Calculated properties

| Formula | Symmetry | Method | Remark | Result |
|---|---|---|---|---|
| Ba₁₀CuO₃₀W₅Zn₄ | C2/m, no. 12 | r²SCAN | - | distance to the convex hull 6 meV/atom; atomization energy per atom 5.76 eV/atom; D_calc 7.67 g/cc; formation energy with SOC -2.655 eV/atom |
| SrMg2F6 | P-31m | r²SCAN | - | density of states effective mass for electrons 0.55 m₀; effective conduction band density of states (300 K) 1e+19 cm⁻³; energy separation between the two lowest conduction bands 2.50 eV; effective mass of a hole (m*h) 11 m₀; hole density-of-states effective mass 24 m₀; Nv at room temperature 3e+21 cm⁻³ |
| Ba₃HoPu₂O₉ (barium holmium plutonium oxide) | P3̄m1, no. 164 | r²SCAN | 4f levels left out | theoretical electronic band gap 0.00 eV |
| ordered Mg₂.₅Zn₀.₅Rh₂ | P4/mmm, no. 123 | r²SCAN | - | ε″ (interband, 0.5 eV) 77; ε″ (interband, 0.75 eV) 34; ε″ (interband, 1 eV) 25; ε″ (interband, 1.25 eV) 24; ε″ (interband, 1.5 eV) 20; ε″ (interband, 2 eV) 14 |